Computed values

amorphous In-Ga-Zn-O (In:Ga:Zn = 1:1:4), Ga atom (bonded to 4 O; 3.96 Å from the defect) at an O vacancy holding one H (charge -1; as H on metal; the missing O was bonded to 1 Ga and 2 Zn; nearest metals Ga at 1.9 Å, Zn at 2.0 Å, Zn at 2.5 Å, Zn at 3.5 Å and Zn at 3.6 Å) by LAK on r2SCAN geometries (remark: such values missed their lab check; a learned potential made the glass; metals trap two of the electrons, and in HSE06 such forms are almost never as stable as charge +1; includes a lasting rearrangement of the glass) => gallium-71 quadrupolar coupling C_Q 15.0 MHz
amorphous In-Ga-O with In:Ga = 1:1, Ga atom (bonded to 4 O; 3.53 Å from the defect) at an O vacancy holding one H (charge -1; as H on metal; the missing O was bonded to 1 In and 2 Ga; nearest metals Ga at 1.9 Å, Ga at 2.1 Å, In at 2.2 Å, In at 3.5 Å and Ga at 3.7 Å) by HSE06 on r2SCAN geometries (remark: such values missed their lab check; a learned potential made the glass; metals trap two of the electrons, and in HSE06 such forms are almost never as stable as charge +1; the sign means little, as η is near 1) => gallium-71 quadrupolar coupling C_Q 13.3 MHz
amorphous Ga-Zn-O with Ga:Zn = 1:2, Ga atom (bonded to 4 O at 1.84 to 1.89 Å), non-defective cell, melt-quench realization 1 by LAK on r2SCAN geometries (remark: such values missed their lab check; a learned potential made the glass) => gallium-71 quadrupolar coupling C_Q -21.9 MHz
amorphous Ga-Zn-O with Ga:Zn = 5:1, Ga atom (bonded to 4 O at 1.82 to 1.86 Å) (the lower in coupling of 2 such), non-defective cell, melt-quench realization 2 by r2SCAN with semicore states (remark: such values missed their lab check; a learned potential made the glass; the sign means little, as η is near 1) => gallium-71 quadrupolar coupling C_Q -15.4 MHz
amorphous In-Ga-Zn oxide (In:Ga:Zn = 2:1:2), Ga atom (bonded to 4 O; to 5 O without the defect; 2.36 Å from the defect) at an O vacancy (charge +2; the missing O was bonded to 2 In, 1 Ga and 1 Zn; nearest metals Zn at 2.0 Å, Ga at 2.4 Å, In at 2.4 Å, In at 2.4 Å and Zn at 3.2 Å) by LAK on r2SCAN geometries (remark: such values missed their lab check; a learned potential made the glass; includes a lasting rearrangement of the glass) => gallium-71 quadrupolar coupling C_Q 22.3 MHz
amorphous In-Ga-Zn-O (In:Ga:Zn = 10:1:1), Ga atom (bonded to 4 O at 1.82 to 1.84 Å), non-defective cell, melt-quench realization 1 by r²SCAN (remark: such values missed their lab check; a learned potential made the glass) => gallium-71 quadrupolar coupling C_Q -11.7 MHz, quadrupolar asymmetry 0.53
amorphous InGaZnO4, Ga atom (neighbours O at 1.75, 1.76 and 1.79 Å; nearest metal Ga at 3.04 Å; 2.08 Å from the defect) at an O vacancy (charge +2; the missing O was bonded to 2 Ga and 1 Zn; nearest metals Zn at 1.9 Å, Ga at 2.1 Å, Ga at 2.7 Å, In at 3.6 Å and Ga at 3.8 Å) by r²SCAN (remark: such values missed their lab check; a learned potential made the glass; includes a lasting rearrangement of the glass) => gallium-71 quadrupolar coupling C_Q 66.3 MHz, quadrupolar asymmetry 0.20
amorphous Ga2O3, Ga atom (bonded to 4 O; 3.92 Å from the defect) at an O vacancy (charge 0; the missing O was bonded to 4 Ga; nearest metals Ga at 1.5 Å, Ga at 1.8 Å, Ga at 2.3 Å, Ga at 2.3 Å and Ga at 3.4 Å) by r²SCAN (remark: such values missed their lab check; a learned potential made the glass) => gallium-71 quadrupolar coupling C_Q -17.8 MHz, quadrupolar asymmetry 0.82
amorphous In-Ga oxide (In:Ga = 2:1), Ga atom (bonded to 5 O; 2.57 Å from the defect) at interstitial H (charge -1; as H on metal; nearest metals In at 1.9 Å, In at 1.9 Å, Ga at 2.5 Å, Ga at 2.6 Å and In at 3.2 Å) by LAK on r2SCAN geometries (remark: such values missed their lab check; a learned potential made the glass; usually not the lowest form at this charge; includes a lasting rearrangement of the glass) => gallium-71 quadrupolar coupling C_Q -12.6 MHz
amorphous In-Ga-Zn oxide (In:Ga:Zn = 1:3:2), Ga atom (bonded to 5 O; to 4 O without the defect; 3.20 Å from the defect) at an O vacancy (charge +2; the missing O was bonded to 1 In and 2 Ga; nearest metals Ga at 2.3 Å, In at 2.3 Å, Ga at 2.8 Å, Ga at 3.2 Å and Ga at 3.2 Å) by r²SCAN (remark: such values missed their lab check; a learned potential made the glass) => gallium-71 quadrupolar coupling C_Q -8.8 MHz, quadrupolar asymmetry 0.44
amorphous In-Ga oxide (In:Ga = 1:2), Ga atom (bonded to 5 O; 2.04 Å from the defect) at an O vacancy (charge 0; the missing O was bonded to 1 In and 2 Ga; nearest metals Ga at 1.4 Å, Ga at 2.0 Å, In at 2.1 Å, Ga at 3.4 Å and Ga at 3.4 Å) by HSE06 on r2SCAN geometries (remark: such values missed their lab check; a learned potential made the glass) => gallium-71 quadrupolar coupling C_Q 25.8 MHz
amorphous In-Ga-Zn oxide (In:Ga:Zn = 4:2:3), Ga atom (bonded to 4 O; to 5 O without the defect; 2.50 Å from the defect) at an O vacancy (charge +2; the missing O was bonded to 2 In, 1 Ga and 1 Zn; nearest metals Zn at 2.0 Å, In at 2.3 Å, In at 2.4 Å, Ga at 2.5 Å and Ga at 2.7 Å) by HSE06 on r2SCAN geometries (remark: such values missed their lab check; a learned potential made the glass) => gallium-71 quadrupolar coupling C_Q 36.5 MHz
amorphous In-Ga-O with In:Ga = 3:1, Ga atom (bonded to 4 O; 3.21 Å from the defect) at interstitial H (charge -1; as H on metal; nearest metals Ga at 1.5 Å, Ga at 3.0 Å, In at 3.0 Å, Ga at 3.1 Å and Ga at 3.2 Å) by HSE06 on r2SCAN geometries (remark: such values missed their lab check; a learned potential made the glass; usually not the lowest form at this charge) => gallium-71 quadrupolar coupling C_Q 19.6 MHz
amorphous In-Ga-Zn oxide (In:Ga:Zn = 2:3:1), Ga atom (bonded to 4 O at 1.83 to 1.93 Å), defect-free, quenched sample 1 by HSE06 on r2SCAN geometries (remark: such values missed their lab check; a learned potential made the glass) => gallium-71 quadrupolar coupling C_Q 19.9 MHz
amorphous In-Ga-Zn oxide (In:Ga:Zn = 1:4:1), Ga atom (bonded to 4 O at 1.85 to 1.89 Å), defect-free, quenched sample 2 by HSE06 on r2SCAN geometries (remark: such values missed their lab check; a learned potential made the glass) => gallium-71 quadrupolar coupling C_Q -8.2 MHz
amorphous In-Ga-Zn-O (In:Ga:Zn = 1:2:1), Ga atom (with a share of the trapped electrons; neighbours O at 2.02, 2.06 and 2.12 Å; nearest metal Ga at 2.85 Å; 3.99 Å from the defect) at interstitial H (charge -1; as a hydroxyl; nearest metals Zn at 2.4 Å, Ga at 2.5 Å, Zn at 2.6 Å, Ga at 2.7 Å and Zn at 2.7 Å) by LAK on r2SCAN geometries (remark: such values missed their lab check; a learned potential made the glass; it may ionize in a larger cell; metals trap two of the electrons, and in HSE06 such forms are almost never as stable as charge +1) => gallium-71 quadrupolar coupling C_Q -22.2 MHz, quadrupolar asymmetry 0.67
amorphous In-Ga-Zn-O (In:Ga:Zn = 5:1:6), Ga atom (bonded to 4 O; 3.57 Å from the defect) at an O vacancy holding one H (charge -1; as H on metal; the missing O was bonded to 2 In and 2 Zn; nearest metals Zn at 2.0 Å, Zn at 2.1 Å, In at 2.1 Å, In at 2.3 Å and In at 3.7 Å) by HSE06 on r2SCAN geometries (remark: such values missed their lab check; a learned potential made the glass; metals trap two of the electrons, and in HSE06 such forms are almost never as stable as charge +1; includes a lasting rearrangement of the glass) => gallium-71 quadrupolar coupling C_Q 29.3 MHz
amorphous Ga-Zn-O with Ga:Zn = 1:5, Ga atom (bonded to 5 O at 1.87 to 2.08 Å), non-defective cell, melt-quench realization 1 by r²SCAN (remark: such values missed their lab check; a learned potential made the glass) => gallium-71 quadrupolar coupling C_Q 8.7 MHz, quadrupolar asymmetry 0.13
amorphous In-Ga-Zn-O (In:Ga:Zn = 2:1:1), Ga atom (bonded to 4 O; 3.65 Å from the defect) at an O vacancy (charge 0; the missing O was bonded to 1 In, 1 Ga and 1 Zn; nearest metals Ga at 1.5 Å, In at 1.7 Å, Zn at 2.0 Å, Ga at 3.1 Å and Zn at 3.5 Å) by HSE06 on r2SCAN geometries (remark: such values missed their lab check; a learned potential made the glass) => gallium-71 quadrupolar coupling C_Q 8.5 MHz
amorphous In-Ga-Zn-O (In:Ga:Zn = 5:1:3), Ga atom (with a share of the trapped electrons; neighbours O at 1.84, 1.91 and 1.92 Å; nearest metal In at 2.84 Å; 1.83 Å from the defect) at an O vacancy (charge 0; the missing O was bonded to 2 In, 1 Ga and 1 Zn; nearest metals Ga at 1.8 Å, In at 2.1 Å, In at 2.1 Å, Zn at 2.5 Å and Ga at 3.5 Å) by r²SCAN (remark: such values missed their lab check; a learned potential made the glass) => gallium-71 quadrupolar coupling C_Q -18.2 MHz, quadrupolar asymmetry 0.59
amorphous Ga-Zn-O with Ga:Zn = 2:1, Ga atom (bonded to 5 O at 1.85 to 2.08 Å), non-defective cell, melt-quench realization 1 by LAK on r2SCAN geometries (remark: such values missed their lab check; a learned potential made the glass) => gallium-71 quadrupolar coupling C_Q 15.4 MHz